Simulation summary

DFT (r2SCAN) predicts that GdCo2NiB2 [Cmmm] (remark: the magnetic order is undecided) has a magnetic moment per atom of 1.18 Bohr magnetons per atom. DFT-PBEsol predicts that ScBC [P-6m2] has a magnetic moment per atom of 0.00 Bohr magnetons per atom. DFT (r2SCAN) predicts that Dy2Sc2S5 [C2/m] (remark: 4f moments left out) has a magnetic moment per atom of 0.00 Bohr magnetons per atom. r²SCAN+rVV10 gives CaH [P4/nmm] a magnetic moment per atom of 0.00 Bohr magnetons per atom. DFT (r2SCAN) gives AcSeBr [P21/c] a magnetic moment per atom of 0.00 Bohr magnetons per atom. DFT-PBEsol gives K2S3 [Cmc21] a magnetic moment per atom of 0.00 Bohr magnetons per atom. DFT (r2SCAN) gives Na2SrP6 [P6/mmm] a magnetic moment per atom of 0.00 Bohr magnetons per atom. DFT (r2SCAN) predicts that Pt2Ge6Ir2S7 [Cmc21] has a magnetic moment per atom of 0.00 Bohr magnetons per atom. DFT-PBEsol predicts that Ba2N [R-3m] has a magnetic moment per atom of 0.00 Bohr magnetons per atom. r²SCAN+rVV10 gives RbNaSO4 [Cm] a magnetic moment per atom of 0.00 Bohr magnetons per atom. DFT (r2SCAN) gives BaPd2Sb2 [P4/nmm] a magnetic moment per atom of 0.00 Bohr magnetons per atom. DFT (r2SCAN) gives Tl2Zr(PO4)2 [P-3] a magnetic moment per atom of 0.00 Bohr magnetons per atom. DFT (r2SCAN) predicts that Zr6OsBi2 [P-6] has a magnetic moment per atom of 0.00 Bohr magnetons per atom. DFT (r2SCAN) predicts that ScHf2Sb [I-4] has a magnetic moment per atom of 0.00 Bohr magnetons per atom. DFT (r2SCAN) predicts that LuZnGa3 [I-4m2] has a magnetic moment per atom of 0.00 Bohr magnetons per atom. r²SCAN+rVV10 predicts that LiSi(HF2)F4 [C2/c] has a magnetic moment per atom of 0.00 Bohr magnetons per atom.